Computed values

transition state of chlorine in-diffusion at the silicon-terminated NbSi2(10-12) surface, 1.0 Cl atoms per nm², between the lowest-energy surface and subsurface (depth ≤ 2.15 Å) sites | rev-vdW-DF2 (remark: rough, as the saddle is mainly a motion of other atoms) | frequency ν of the softer of the two Cl vibrations perpendicular to the diffusion path, host held fixed: 184 cm^-1 | higher of the two Cl vibrational frequencies perpendicular to the path (host atoms fixed): 300 cm^-1
single Cl atom inserted into amorphous W2N, in one cell, at the highest saddle of the easiest endless path, with nearby atoms W 2.38, W 2.39, W 2.46, N 2.54, N 2.58, N 2.63, W 2.84, W 2.89, W 2.97 Å away | r2SCAN (remark: a learned potential made the glass; no mode is imaginary here, as the unstable one also moves the host) | lowest of the three local vibrational mode (LVM) frequencies of Cl in the frozen host: 128 cm^-1 | ν2 of Cl (fixed host, ν1 ≤ ν2 ≤ ν3): 330 cm^-1 | frequency of the highest of three localized Cl vibrations with the host held fixed: 405 cm^-1